DFT results

According to PBEsol ΔSCF on r2SCAN+rVV10 geometries, an N atom (bonded to 2 C and Zr, and to Hf of the surface; N-C 1.46 to 1.47 Å, N-Zr 2.30 Å, N-surface Hf 2.30 Å) of intact adsorbed ZrCp(NMe2)3 on clean monoclinic HfO2(-111) slab (coverage 0.76 per nm²) (remark: its lab check passed, but had no case like this) has a binding energy Eb of the nitrogen 1s level with respect to the vacuum level of the surface without adsorbates (calibrated to one measured line) of 403.07 eV.